First-principles data

Formula & Space group & Theory & Reflectance at 450 nm [%] & Reflectance at 550 nm [%] & Reflectance at 633 nm [%] & Reflectance at 650 nm [%] \\
\hline
NiRhGe$_{2}$ & Pmc2$_{1}$, #26 & r²SCAN & 50 & 52 & 51 & 51 \\
Y$_{4}$PTeSe$_{2}$ & P2/m, #10 & r2SCAN+rVV10 & 19 & 17 & 44 & 49 \\
Ca$_{6}$ZnGa & I4/mmm, #139 & r²SCAN & 47 & 68 & 76 & 76 \\
SrWNiP$_{2}$ & I$\bar{4}$m2, #119 & r²SCAN & 37 & 44 & 44 & 44 \\
Ta$_{4}$Nb$_{4}$Pt & I4/mmm, #139 & r²SCAN & 56 & 61 & 64 & 64 \\
Sc4Pd2Ag & R-3m & r²SCAN & 29 & 43 & 52 & 52 \\
Yb$_{2}$Pt & Pnma, #62 & r²SCAN & 55 & 60 & 56 & 56 \\
AgPd$_{3}$Te$_{6}$ & R3, #146 & r2SCAN+rVV10 & 63 & 67 & 64 & 64 \\
Pt3In2Bi & Cmcm & r²SCAN & 53 & 56 & 60 & 61 \\
Ca2AuAs2 & C2/m & r²SCAN & 43 & 38 & 42 & 43 \\
tetragonal SmCu2Si2 & I4/mmm & r²SCAN & 49 & 47 & 53 & 54 \\
MgZr$_{2}$Mn & P4/mmm, #123 & r²SCAN & 58 & 57 & 58 & 58 \\